Pt₇Sn₈TcS₈ in P1 was studied in DFT-r2SCAN, where its energy of formation equals -0.58 eV per atom.
Within DFT-r2SCAN, Gd₄C₂Cl₅ in Immm is found to have an energy of formation of -1.86 eV per atom.
Within DFT-HSE06, SrGaO(BO₃) in Pnma is found to have an energy of formation of -2.54 eV per atom.
DyTiSi in P4/nmm (spin-restricted) was studied in DFT-r2SCAN, where its energy of formation equals -0.71 eV per atom.
Bi₆O₈S in R3̄ was studied in HSEsol, where its energy of formation equals -1.07 eV per atom.
Ca₃Co₁₆SnO₃₂ in R3m was studied in r²SCAN+U, where its energy of formation equals -1.38 eV per atom.
Within DFT-HSE06, zinc-blende GaN in F-43m is found to have an energy of formation of -0.55 eV per atom. Experiment gives GaN (P63mc) a formation enthalpy of -160 kJ/mol.
Within r²SCAN+rVV10, CdZr(AsO₄)₂ in I4̄m2 is found to have an energy of formation of -2.03 eV per atom.
Within rev-vdW-DF2, Ge₂Te₃ in P3̄1m is found to have an energy of formation of -0.03 eV per atom.
Sr2CaF6 in Immm was studied in DFT-r2SCAN, where its energy of formation equals -4.23 eV per atom.
CoIr in P6̄m2 (spin-restricted) was studied in DFT-r2SCAN, where its energy of formation equals 0.26 eV per atom.
TaS5 in Cmcm was studied in rev-vdW-DF2, where its energy of formation equals -0.48 eV per atom.